First-principles data

melt-quenched amorphous Sb11Se82S7 by r2SCAN+rVV10 (remark: a learned potential made the glass; this method failed its lab check; its conductivities tend to be low) -> Allen-Feldman thermal conductivity at 300 K 0.132 W/(m K), thermal diffusivity at 300 K 0.101 mm²/s
melt-quenched amorphous 52La2O3·48Nb2O5 by r2SCAN+rVV10 (remark: a learned potential made the glass; this method failed its lab check; its conductivities tend to be low) -> Allen-Feldman thermal conductivity at 300 K 0.696 W/(m K), thermal diffusivity at 300 K 0.321 mm²/s
melt-quenched amorphous (ZnO)0.595(SnO2)0.324(In2O3)0.081 by r2SCAN+rVV10 (remark: a learned potential made the glass; this method failed its lab check; its conductivities tend to be low) -> Allen-Feldman thermal conductivity at 300 K 0.776 W/(m K), thermal diffusivity at 300 K 0.300 mm²/s
melt-quenched amorphous As40S60 by r2SCAN+rVV10 (remark: a learned potential made the glass; this method failed its lab check; its conductivities tend to be low) -> Allen-Feldman thermal conductivity at 300 K 0.197 W/(m K), thermal diffusivity at 300 K 0.139 mm²/s
melt-quenched amorphous Ge23Sb42Te35 by r2SCAN+rVV10 (remark: a learned potential made the glass; this method failed its lab check; its conductivities tend to be low) -> Allen-Feldman thermal conductivity at 300 K 0.158 W/(m K), thermal diffusivity at 300 K 0.125 mm²/s
melt-quenched amorphous Zr0.61Al0.39O0.829N0.651 by r2SCAN+rVV10 (remark: a learned potential made the glass; this method failed its lab check; its conductivities tend to be low) -> Allen-Feldman thermal conductivity at 300 K 0.995 W/(m K), thermal diffusivity at 300 K 0.418 mm²/s
melt-quenched amorphous As37Sb22Te41 by r2SCAN+rVV10 (remark: a learned potential made the glass; this method failed its lab check; its conductivities tend to be low) -> Allen-Feldman thermal conductivity at 300 K 0.143 W/(m K), thermal diffusivity at 300 K 0.114 mm²/s
melt-quenched amorphous 68.7SnO2·12In2O3·8.4Ga2O3·10.8ZnO by r2SCAN+rVV10 (remark: a learned potential made the glass; this method failed its lab check; its conductivities tend to be low) -> Allen-Feldman thermal conductivity at 300 K 0.834 W/(m K), thermal diffusivity at 300 K 0.329 mm²/s
melt-quenched amorphous 64Ta2O5·36La2O3 by r2SCAN+rVV10 (remark: a learned potential made the glass; this method failed its lab check; its conductivities tend to be low) -> Allen-Feldman thermal conductivity at 300 K 0.649 W/(m K), thermal diffusivity at 300 K 0.301 mm²/s
melt-quenched amorphous Ge32Si29Te39 by r2SCAN+rVV10 (remark: a learned potential made the glass; this method failed its lab check; its conductivities tend to be low) -> Allen-Feldman thermal conductivity at 300 K 0.169 W/(m K), thermal diffusivity at 300 K 0.127 mm²/s
melt-quenched amorphous Hf0.34Al0.31Si0.29La0.06O1.483N0.222 by r2SCAN+rVV10 (remark: a learned potential made the glass; this method failed its lab check; its conductivities tend to be low) -> Allen-Feldman thermal conductivity at 300 K 0.750 W/(m K), thermal diffusivity at 300 K 0.335 mm²/s
melt-quenched amorphous In17As21Te9Se53 by r2SCAN+rVV10 (remark: a learned potential made the glass; this method failed its lab check; its conductivities tend to be low) -> Allen-Feldman thermal conductivity at 300 K 0.163 W/(m K), thermal diffusivity at 300 K 0.118 mm²/s